α-dysprosium sesquisulfide; GGA-PBE; D_calc 6.47 g/cm³; E_hull (compound itself excluded from the hull) 15 meV per atom; vs observed: density = 6.55 g/cm³ (orthorhombic)